Mo2Se3S [P-6m2, #187], n-type carriers
functional: r2SCAN+SOC
remark: The undoped crystal's own electrons and holes change the coefficient by 10 μV/K or more up to 10¹⁸ per cm³ at 600 K and up to 10¹⁹ at 900 K, and the second set's often at heavier doping and lower temperature too. Those values hang on the gap, and on giving electrons and holes the same relaxation time. r2SCAN usually makes a gap too narrow
Seebeck coefficient at 600 K (doping 1e+18 per cm³): -247 μV/K
Seebeck coefficient at 600 K (doping 1e+19 per cm³): -325 μV/K
Seebeck coefficient at 600 K (doping 1e+20 per cm³): -141 μV/K
Seebeck coefficient at 600 K (doping 1e+21 per cm³): -18 μV/K

CdCu2SiS4 [Pmn21, #31], n-type carriers
functional: HSE06+SOC
Seebeck coefficient at 600 K (doping 1e+18 per cm³): -403 μV/K
Seebeck coefficient at 600 K (doping 1e+19 per cm³): -213 μV/K
Seebeck coefficient at 600 K (doping 1e+20 per cm³): -73 μV/K